Calculated properties

Within r²SCAN, Cu3Au-type NbIr3 is found to have a N(E) within ~0.2 eV of EF of 0.341 states/eV per atom and a Fermi velocity averaged over the Fermi surface of 6.649 10⁵ m/s.